Computed values

| crystal | case | functional | mean W–O bond length to the ligand's phenol group [Å] | mean interatomic distance from W to the ligand's carbonyl O [Å] | average W–O(oxo) bond length [Å] | mean W–O(hydroxo) distance [Å] | nHB donated to outer-shell waters | number of H-bonds accepted by the solute from the outer waters |
|---|---|---|---|---|---|---|---|---|
| aqueous [WO2(C6H5O3)(OH)2]⁻ ion | octahedral, singlet, ligand bound by 1 carbonyl O and 1 phenolic O; ligand, in any protonation state: maltolate | B3LYP-D4/C-PCM with 12 explicit outer waters | 2.196 | 2.236 | 1.753 | 1.970 | 1 | 7 |